Calculated properties

monoclinic HfO$_{2}$ (space group P2$_{1}$/c), complex formed by a substitutional In impurity at the Hf site and a substitutional C impurity at the O site, charge +3, on the O site with 3 Hf at 2.04 to 2.14 Å, atom: C with 3 O at 1.40 to 1.45 Å, 1 In at 2.15 Å and 2 Hf at 2.77 to 2.82 Å, part of the defect | HSE06 ΔSCF on r2SCAN geometries (remark: such values missed their lab check) | C 1s BE shift referenced to the C_i defect with charge +4 -3.20 eV
S_ad on the (100) face of Rh, 1.7 S atoms/nm², most stable site | rev-vdW-DF2 | Δz of S from the topmost clean-surface atoms (positive outward) 1.37 angstrom | nearest S–Rh separation 2.34 angstrom | Bader charge on S -0.29 e